H* + NbF2* → HF* + NbF* on Si-terminated NbSi2(10-12) | rev-vdW-DF2 (remark: the saddle is only one stage's, and another may be higher; DFT didn't follow the whole path; the saddle is mainly another motion than the bond's breaking) | Nb-F distance in the transition state (breaking bond): 2.51 Å | F-H distance in the transition state (forming bond): 0.96 Å | magnitude of the transition state's imaginary frequency (rigid slab): 50 cm-1 | net Bader charge on the adsorbate in the transition state: 0.63 e | zero-point correction to the forward barrier: 0.05 eV